Computed values

We ran DFT-HSE06 on Sr2TbRuO6 in P21/c (remark: 4f levels left out) and found that its calculated band gap is 2.40 eV.

When SrAg$_{2}$GeO$_{4}$ in I222 is calculated with DFT-r2SCAN, the nearest neighbours (Ge–O) is 1.77 Å, the nearest neighbours (Ag–O) is 2.26 Å and the nearest neighbours (Sr–O) is 2.63 Å.